Calculated properties

We ran revPBE+D3(BJ) on a (100)-oriented Cu<sub>2</sub>ZnPbS<sub>4</sub> surface [I-4] (t<sub>film</sub> = 11.1 Å) (remark: doubtful: it includes the strain energy of another functional's geometry) and found that its surface formation energy is 0.93 J/m2.
When a (010)-oriented Pd<sub>2</sub>SiGe surface [Pmc2<sub>1</sub>] (t<sub>film</sub> = 6.2 Å) is calculated with PBEsol, the surface formation energy is 1.76 J/m2.
We ran SevenNet-0 (machine-learned potential) on a (010)-oriented FeSb<sub>2</sub> surface [Pnnm] (t<sub>film</sub> = 9.6 Å) and found that its surface formation energy is 0.94 J/m2.
We ran MACE-MPA-0 (machine-learned potential) on a (001)-oriented ullmannite-type NiSbSe surface (t<sub>film</sub> = 6.0 Å) and found that its surface formation energy is 0.47 J/m2.
We ran PBE on a (010)-oriented Na<sub>2</sub>Bi<sub>2</sub>S<sub>3</sub>Te surface [Cm] (t<sub>film</sub> = 4.2 Å) and found that its surface formation energy is 0.20 J/m2.
We ran LDA on a (11-20)-oriented InGaSb<sub>2</sub> surface [P3m1] (t<sub>film</sub> = 6.7 Å) and found that its surface formation energy is 0.50 J/m2.
When a (100)-oriented In<sub>2</sub>AlAs<sub>3</sub> surface [Imm2] (t<sub>film</sub> = 8.4 Å) is calculated with PBEsol, the surface formation energy is 0.61 J/m2.
When a (11-20)-oriented GaAlP<sub>2</sub> surface [P3m1] (t<sub>film</sub> = 9.6 Å) is calculated with r2SCAN, the surface formation energy is 0.88 J/m2.
When a (100)-oriented Co<sub>2</sub>CSe surface [Pmn2<sub>1</sub>] (t<sub>film</sub> = 8.3 Å) is calculated with SCAN (remark: doubtful: it includes the strain energy of another functional's geometry), the surface formation energy is 0.51 J/m2.
When the (100) surface of NbWSi4 [C2/m] (8.0 Å film) is calculated with rev-vdW-DF2 (remark: doubtful: it includes the strain energy of another functional's geometry), the surface formation energy is 2.23 J/m2.
When the (101) surface of LaMn2Si2 [I4/mmm] (11.1 Å film) is calculated with PBEsol, the surface formation energy is 1.97 J/m2.
We ran PET-OMAD-S (machine-learned potential) on a (001)-oriented surface of low cristobalite (SiO<sub>2</sub>) (t<sub>film</sub> = 5.3 Å) and found that its surface formation energy is 2.03 J/m2. In experiments on SiO2 (amorphous), the mean surface energy is 0.259 J/m² (296 K, surface enthalpy, dried precipitated silica gel, heat of solution calorimetry).
We ran PET-OMat-S (machine-learned potential) on a (11-20)-oriented CaZrNP surface [R3m] (t<sub>film</sub> = 5.3 Å) and found that its surface formation energy is 1.03 J/m2.
We ran PBEsol on a (11-20)-oriented ScYAlN<sub>3</sub> surface [P3m1] (t<sub>film</sub> = 6.3 Å) (remark: doubtful: it includes the strain energy of another functional's geometry) and found that its surface formation energy is 2.13 J/m2.
We ran PBE on the (11-20) surface of Ti2OS2 [P-6m2] (6.7 Å film) (remark: doubtful: it includes the strain energy of another functional's geometry) and found that its surface formation energy is 0.95 J/m2.
We ran MACE-MPA-0 (machine-learned potential) on the (11-20) surface of MgAu2PbSn2 [R3m] (6.9 Å film) and found that its surface formation energy is 0.51 J/m2.
When a (11-20)-oriented HfMoN<sub>2</sub> surface [P-6m2] (t<sub>film</sub> = 5.4 Å) is calculated with AM05 (remark: doubtful: it includes the strain energy of another functional's geometry), the surface formation energy is 1.21 J/m2.
When a (11-20)-oriented RuIr surface [P-6m2] (t<sub>film</sub> = 4.1 Å) is calculated with SevenNet-0 (machine-learned potential), the surface formation energy is 2.95 J/m2.
When a (010)-oriented Mn<sub>2</sub>PAs surface [Pmc2<sub>1</sub>] (t<sub>film</sub> = 11.8 Å) is calculated with PBEsol, the surface formation energy is 2.25 J/m2.
When a (010)-oriented Ta<sub>2</sub>AsP surface [Imm2] (t<sub>film</sub> = 3.4 Å) is calculated with PBE, the surface formation energy is 1.74 J/m2.
When a (100)-oriented marcasite-type RuP<sub>2</sub> surface [Pnnm] (t<sub>film</sub> = 5.1 Å) is calculated with PBEsol, the surface formation energy is 2.68 J/m2.
We ran MACE-MPA-0 (machine-learned potential) on a (11-20)-oriented ZrNbCN surface [R3m] (t<sub>film</sub> = 8.0 Å) and found that its surface formation energy is 2.49 J/m2.
We ran PBEsol on a (110)-oriented LaAu surface [Pm-3m] (t<sub>film</sub> = 15.8 Å) and found that its surface formation energy is 0.79 J/m2.
We ran PBEsol on a (11-20)-oriented TiTaC<sub>2</sub> surface [R-3m] (t<sub>film</sub> = 7.7 Å) and found that its surface formation energy is 3.84 J/m2.